DFT results

We ran r2SCAN meta-GGA on BaBe2WN4(0001) in P31c and found that its γ_surf is 0.5 J m⁻².
When ScTi5N3(001) in C2/m is calculated with r2SCAN meta-GGA, the γ_surf is 1.9 J m⁻².